Simulation summary

Within r²SCAN, ZrMnRhGe [F-43m] is found to have a hole effective mass (harmonic mean over directions) of 0.293 mₑ, a Hill-averaged shear modulus GH of 88.90 GPa, a Young's modulus (Voigt–Reuss–Hill average) of 231.9 GPa, a single-crystal elastic constant C11 of 326.4 GPa and a single-crystal elastic constant C12 of 133.0 GPa.
Within HSE06, Rb2TeSeS4 [P1, No. 1] (uniaxial [001] strain of +1.2%) (remark: doubtful) is found to have a hole effective mass (harmonic mean over directions) of 1.653 mₑ.
Within r2SCAN+D4, C2H8BrN [C2/m] (on the lattice of C2H8IN) (remark: doubtful) is found to have a hole effective mass (harmonic mean over directions) of 2.732 mₑ.
Measurements on unstrained Ge (Fd-3m) find a hole mass of 0.37 m_e (mean value). Within PBEsol, Ge-III ((001) plane strained biaxially by +1%) (remark: doubtful: the gap is so narrow that the bands may be inverted) is found to have a hole effective mass (harmonic mean over directions) of 0.224 mₑ.
Within r²SCAN, LaMnSbO6 [P312, No. 149] (under 3 GPa pressure) (remark: doubtful) is found to have a hole effective mass (harmonic mean over directions) of 2.757 mₑ.
C5H5Cl3Ti [P2_1/m, No. 11] (under 0.5 GPa pressure) was studied in r2SCAN+D3(BJ), where its hole effective mass (harmonic mean over directions) equals 3.545 mₑ.
Al2TeS4 [C2/m, No. 12] was studied in PBEsol+D3(BJ), where its hole effective mass (harmonic mean over directions) equals 0.907 mₑ.
Mg2Zn3SSe4 [R3m, No. 160] was studied in r²SCAN, where its hole effective mass (harmonic mean over directions) equals 0.435 mₑ.
Within r²SCAN, Pb2ScNbO6 [C2/m, No. 12] is found to have a hole effective mass (harmonic mean over directions) of 0.717 mₑ and a median optical excitation energy of 6.324 eV.
AgCuAl2S4 [I-42m, No. 121] was studied in WC, where its hole effective mass (harmonic mean over directions) equals 0.582 mₑ.
C8O4S2 [Pca2_1, No. 29] was studied in r2SCAN+D3(BJ), where its hole effective mass (harmonic mean over directions) equals 2.531 mₑ.
SrSbVO5 [P-1, No. 2] ((100) plane strained biaxially by -1%) was studied in r²SCAN, where its hole effective mass (harmonic mean over directions) equals 1.460 mₑ, its strain-induced change in total energy equals 0.864 meV per atom and its average in-plane normal stress (+ tensile, − compressive) equals -0.618 GPa.
Within TASK, RaAgSF [P4/nmm, No. 129] (uniaxial [001] strain of +1.5%) is found to have a hole effective mass (harmonic mean over directions) of 1.037 mₑ.
C6H2I2N2O [P2_12_12_1, No. 19] was studied in r2SCAN+rVV10, where its hole effective mass (harmonic mean over directions) equals 1.932 mₑ.
LuInS3 [Cmc2_1, No. 36] was studied in r2SCAN+D3(BJ), where its hole effective mass (harmonic mean over directions) equals 0.595 mₑ and its median optical excitation energy equals 6.165 eV.
Within rVV10, C4H6N4O3S2 [P-1, No. 2] (under 2 GPa pressure) (remark: doubtful: the cell isn't fully relaxed) is found to have a hole effective mass (harmonic mean over directions) of 4.671 mₑ.